Calculated properties

A surface O atom (bonded to 3 Hf; 2.7 Å below the adsorbate-free surface's top heavy atom) beside intact adsorbed SiMe3(NMe2) on clean monoclinic HfO2(001) slab (adsorbed at a surface density of 0.95 × 10¹⁴ per cm²) was studied in HSE06 ΔSCF on r2SCAN+rVV10 geometries (remark: its lab check passed, but had no case like this; the surface is metastable, as it has a lower form; a bond of the surface opens), where its O 1s binding energy (referenced to the vacuum level of the adsorbate-free surface, calibrated to one measured line) equals 535.72 eV and its E_B(O 1s) − E_B(substrate O 1s) equals -0.32 eV.